Calculated properties

Task: estimate the r2SCAN+rVV10 result for RbK3Pd2C4 (Pm).
Answer: volume 24.1 Å³ per atom

Q: What does DFT-r2SCAN give for ZrTi4Be5 (P4/mmm)?
A: The volume is 13.2 Å³ per atom.

Task: estimate the r2SCAN+rVV10 result for BeGa2Se4 (#82).
Answer: volume 22.0 Å³ per atom

Task: estimate the DFT-r2SCAN result for Rh2As (#129).
Answer: volume 14.8 Å³ per atom